RPBE predicts that F diffusion along the coincidence interface of Rh(111) with Al-terminated α-Al2O3(0001) (matched at 3:1 surface cells, rotated by 30°, Al2O3 strained by -2.2% and -2.2%) (remark: the same calculation in r2SCAN missed its lab check; an idealized interface; some host atoms leave their sites in the lowest form; the cell's two interfaces act on each other across the thin layer) has a segregation energy referenced to the solute's lowest-energy site in bulk Rh (negative values favor segregation) of -2.68 eV.

RPBE gives B diffusion along the coincidence interface of Rh(111) with Si-terminated 3C-SiC(111) (matched at 4:3 surface cells, rotated by 30°, SiC strained by 0.7% and 0.7%) (remark: the same calculation in r2SCAN missed its lab check; an idealized interface) a segregation energy referenced to the solute's lowest-energy site in bulk Rh (negative values favor segregation) of -0.29 eV.

RPBE predicts that Zn diffusion along the Σ3 (112)[1-10] symmetric tilt grain boundary in fcc Rh (remark: the same calculation in r2SCAN missed its lab check) has a segregation energy referenced to the solute's lowest-energy site in bulk Rh (negative values favor segregation) of -0.09 eV.

RPBE gives O diffusion along the coincidence interface of Rh(111) with TiN(001) (near-coincidence 16:11 cell, rotated through 4.3°, TiN layer under 2.4% and -0.8% in-plane strain) (remark: the same calculation in r2SCAN missed its lab check; an idealized interface) a segregation energy referenced to the solute's lowest-energy site in bulk Rh (negative values favor segregation) of -1.97 eV.